crystal & space group & case & method & electron affinity [eV] \\
\hline
As2Ga3Sb & Imm2 & (0 1 0) facet, thickness t = 12.5 Å & PBE & 4.02 \\
HfSiO4 (hafnium silicate) & P2_1/c & (0 0 1) facet, thickness t = 10.0 Å & PBEsol & 2.56 \\
Br2Cs2I4Sn & I4/mmm & (1 0 1) facet, thickness t = 6.8 Å & HSE06@PBE & 4.76 \\
Cl2KTl & P-3m1 & (10-10) facet, thickness t = 11.2 Å & LDA & 2.86 \\